Crystal  System  Method  Remark  Activated-complex energy relative to an isolated uncharged dangling bond, H2 in vacuum and a hole at the Si0.75Ge0.25 valence-band top [eV]  Energy of the reaction end point, taking the isolated charge-neutral dangling bond plus H2(g) plus a hole at the Si0.75Ge0.25 VBM as zero [eV]
Si DB (Si_3 back-bonded) near SiO2/Si0.75Ge0.25(001), with Si0.75Ge0.25 strained to Si  0.8 Å into the Si0.75Ge0.25 from interface 2, total charge +1, reaction: Si-H + H in a bond of the channel → bare Si + H2  HSE06  one path at one site in one model; the H2 is bound to the site; this method missed its lab check  0.73  0.35